Calculated properties

Task: estimate the ωB97M-V/SMD//B3LYP-D4 with 12 explicit outer waters result for [Ga(CH₂N₅)(CH₃N₅)(OH)₂(H₂O)] in water (trigonal bipyramidal, singlet, ligand bound by 2 ring N, protonated at ring N; ligand, in any protonation state: 5-aminotetrazolate).
Answer: net IAO charge on the outer-sphere waters -0.17 e

Task: estimate the DFT-PBEsol result for the band of the bend of OH bonded to In and Zr (the higher in wavenumber of 2 such; one mode per cell) at the reacting site before the step O-ZrCl3* + H2O → O-ZrCl2(OH)* + HCl (earlier: ZrCl4 binds at O-H and loses Cl as HCl) on InGaZnO₄ (amorphous, surface OH: 6.9 nm⁻²) (1.2 nm² supercell) (remark: not checked against measurements; one small patch, and a learned potential made the glass; other bonds also changed, which the equation doesn't show).
Answer: IIR per cell (E ⊥ surface) 15 km/mol

Task: estimate the r2SCAN+rVV10 result for wurtzite AlN:Hf with 6.25% cation-site substitution and 2.08% of cation sites vacant for charge compensation (Al₄₄Hf₃N₄₈ SQS (one configuration), (0001) film strained biaxially by +2%, homogeneous +P to -P or reverse switching through the layered hexagonal structure).
Answer: transition-state cell volume normalised by the number of cation sites 19.39 Å3, c/a ratio in the transition-state geometry 1.365 and calculated VBM–CBM gap (at the transition state) 3.2 eV

Q: What does DD-PBE0 on HSE06 geometries give for a V_O-Ti_Zr pair in monoclinic ZrO₂ (space group P2₁/c) (charge -1, spin 1/2, on the O site with 3 Zr at a mean 2.09 Å, about C1 symmetry, nucleus: Zr with 6 O at 2.04 to 2.29 Å, 3.36 Å from the atom with the most spin) (remark: not checked against measurements; the sign means little, as η is near 1)?
A: The e²qQ/h (⁹¹Zr) is 31.3 MHz.

Q: What does r2SCAN+rVV10 give for the band of the bend of CH bonded to two C and Hf (mixed with the C-C stretch of CH bonded to two C and Hf; C-C stretch of CH3 bonded to C; the highest in wavenumber of 5 such; one mode per cell) at the reacting site after the step N-H* + Hf(MeCp)2Me(OMe) → N-Hf(MeCp)2(OMe)* + CH4 on β-Si₃N₄(0001) with 6.0 NH₂/nm² and 6.0 NH/nm² (1.5 nm² supercell) (remark: the product may have lower forms)?
A: The share of the assigned vibration in the band is 40 %.

Task: estimate the DFT-r2SCAN result for an O atom (bonded to 1 Ga and 3 Zn; 3.66 Å from the defect) at an O vacancy with one H 3.9 Å away (charge -1; as H on metal; the missing O was bonded to 4 Zn; the metals nearest to the vacant site are Zn at 1.6 Å, Zn at 1.8 Å, Zn at 1.9 Å, Zn at 2.1 Å and Zn at 2.9 Å) in amorphous Ga-Zn-O with Ga:Zn = 1:2 (remark: not checked against measurements; a learned potential made the glass; it may ionize in a larger cell; metals trap two of the electrons, and in HSE06 such forms are almost never as stable as charge +1; without the cell's charged background, about 0.2 eV higher per unit of positive charge; with the core hole its sign may differ).
Answer: ΔEB(O 1s, initial state) with respect to the pristine-film O average 0.37 eV and change in the atom's initial-state O 1s binding energy on introducing the defect -0.09 eV

Task: estimate the HSE06-D3(BJ)//r2SCAN+rVV10 result for the reaction O-H* + InMe2(dmp) → O-InMe(dmp)* + CH4 (first ligand exchange; dmp = 3-dimethylaminopropyl) on bixbyite In₂O₃(111) ALD starting surface with 3.4 bridging hydroxyls (OH) per nm² (surface cell area 1.78 nm²) (remark: r2SCAN+rVV10 missed its lab check on barriers; a higher saddle may lie on the way).
Answer: ΔE‡ (from the adsorbed state) 0.87 eV, ETS − E(separated reactants) -0.72 eV, reverse activation energy from the adsorbed products 1.18 eV and maximum uphill energy along the full pathway through desorption, from any state to any later one 0.87 eV

Q: What does ωB97M-V/SMD//B3LYP-D4 give for the reaction of SiF₃–N(CH₃)₂ (model compound for SiCN) with HF and the H₃O⁺ ion that cleaves the Si–N linkage in water (3 additional explicit water molecules, 1 M preassociated etchant, associative pathway) (remark: this method missed its lab check; ωB97M-V's Si-N barriers are far below those from measured etch rates)?
A: The ΔG‡ component at 25 °C from the electronic energy in vacuum is 146.8 kJ mol⁻¹, the implicit-solvent correction to the activation free energy at 25 °C is -63.9 kJ mol⁻¹, the ΔZPE term of the free-energy barrier ΔG‡ at 25 °C is -8.0 kJ mol⁻¹, the ΔH_therm contribution to ΔG‡(25 °C) is 1.8 kJ mol⁻¹ and the −TΔS‡ at 25 °C is -5.9 kJ mol⁻¹.